Computed values

OH-terminated SiO2(101) (α-cristobalite, single silanols, 4.9 OH nm⁻²), etch step (*O)3Si(CH3) + CF3(g) → (*O)3Si(CH2•) + CHF3(g) (CF3• taking H), 1.63 nm² cell by RPBE//r2SCAN+rVV10 (remark: r2SCAN+rVV10 missed its lab check on barriers; a barrierless path may exist; semilocal DFT tends to lower or remove radicals' barriers) → activation barrier (from the adsorbed state) 0.46 eV, transition-state energy (relative to the separated reactants) 0.62 eV, reverse barrier (from the adsorbed products) 0.55 eV, overall barrier (largest rise from any state to a later one, desorption included) 0.62 eV
otherwise H-covered Si(111), reaction I* + H* → HI(g) (recombinative desorption) at two neighbouring top atoms (Si-I and Ge-H), 1.15 nm² cell by RPBE//r2SCAN+rVV10 (remark: r2SCAN+rVV10 missed its lab check on barriers; no saddle was found) → activation barrier 2.48 eV